Simulation summary

[PBEsol+D3] Ga2Al3AsSb4 in R3m, (11-20) surface, 6.4 Å film (remark: doubtful): electron work function = 4.78 eV